Calculated properties

At the r²SCAN+DMFT at 600 K with a fixed double counting level, NbMn2Co4Sb4 (P4/mmm, tetragonal) (double counting: fixed, kelvin: 600) shows a smaller of the magnetic-ion shares of the valence and conduction band edge states in DMFT, taken as 0 when no gap exists or a wide band sets it of 0.00 %.

According to r2SCAN meta-GGA, LiSm2SbO6 (P21/c, monoclinic) has a bulk modulus of 118 GPa.

According to r²SCAN+rVV10, lithium nitrate (P4332, cubic) has a density of 1.40 g/cm3, an energy relative to competing phases of 74 meV/atom and a cohesion energy of 4.00 eV atom⁻¹. As measured, LiNO3 (hexagonal, R-3c) has a density of 2.38 g/cm³.

According to r2SCAN meta-GGA, MgGe(BO3)2 (R-3, rhombohedral) has a bulk modulus of 168 GPa.